Simulation summary

amorphous SiO<sub>2</sub> surface with an OH density of 4.1 nm⁻², (cyclopentadienyl)tris(dimethylamido)hafnium adsorbed on a full inhibitor layer of pivalic acid (bound by tBuCOOH + OH* → C5H9O2* + H2O; 2.8 per nm²), less one molecule per cell,, 1.45 nm² cell
functional: optB88-vdW//r2SCAN+rVV10
remark: not checked against measurements; one patch of a glass that a learned potential made; the slab has a lower form
molecular adsorption energy (negative if bound): -1.39 eV

clean Ru(0001) surface, HfI4 adsorbed, 1.01 nm² cell
functional: rev-vdW-DF2//r2SCAN+rVV10
remark: this method missed its lab check on desorption
molecular adsorption energy (negative if bound): -5.01 eV

non-crystalline Si<sub>3</sub>N<sub>4</sub> with 4.3 surface NH<sub>2</sub> and 4.3 surface NH per square nanometer, Mo(CO)6 adsorbed on a full inhibitor layer of 1,2,4-triazole (bound by triazole + NH2* → C2H2N3* + NH3; 3.4 per nm²), less one molecule per cell,, 1.16 nm² cell
functional: rev-vdW-DF2//r2SCAN+rVV10
remark: not checked against measurements; one patch of a glass that a learned potential made; the slab has a lower form
molecular adsorption energy (negative if bound): -0.61 eV

amorphous Al<sub>2</sub>O<sub>3</sub> surface with an OH density of 7.2 nm⁻², trimethylamine adsorbed, 1.11 nm² cell
functional: optB88-vdW//r2SCAN+rVV10
remark: not checked against measurements; one patch of a glass that a learned potential made; the slab has a lower form
molecular adsorption energy (negative if bound): -1.47 eV

bare W(110), tetrakis(dimethylamido)hafnium adsorbed on a full inhibitor layer of isopropanol (bound by iPrOH → C3H7O* + ½ H2; 4.0 per nm²), 1.48 nm² cell
functional: r2SCAN+rVV10
remark: not checked against measurements
molecular adsorption energy (negative if bound): -0.74 eV

clean Mo(110) surface, diethyl disulfide adsorbed, 1.12 nm² cell
functional: r2SCAN+rVV10
molecular adsorption energy (negative if bound): -2.41 eV

TiN(100) (clean surface), tricarbonyl(2,3-dimethylbutadiene)ruthenium adsorbed on a full inhibitor layer of butanal (bound by butanal → C4H7O* + ½ H2; 5.6 per nm²), 1.78 nm² cell
functional: optB88-vdW//r2SCAN+rVV10
remark: not checked against measurements
molecular adsorption energy (negative if bound): -0.87 eV

clean Cu(111) surface, imidazole adsorbed, 0.88 nm² cell
functional: r2SCAN+rVV10
molecular adsorption energy (negative if bound): -1.03 eV

amorphous HfO<sub>2</sub> surface with an OH density of 6.7 nm⁻², tetrakis(dimethylamido)hafnium adsorbed on a full inhibitor layer of benzenethiol (bound by PhSH + OH* → C6H5S* + H2O; 4.2 per nm²), less one molecule per cell,, 1.19 nm² cell
functional: HSE06-D3(BJ)//r2SCAN+rVV10
remark: not checked against measurements; one patch of a glass that a learned potential made
molecular adsorption energy (negative if bound): -0.97 eV

Cu2O(100) with 5.6 bridging OH per nm² (a model of copper's native oxide), H2O adsorbed on a full inhibitor layer of (dimethylamino)trimethylsilane (bound by SiMe3(NMe2) + H* → SiC3H9* + C2H7N; 2.8 per nm²), 1.43 nm² cell
functional: optB88-vdW//r2SCAN+rVV10
remark: r2SCAN+rVV10 missed its lab check on layers' densities and losses
molecular adsorption energy (negative if bound): -0.16 eV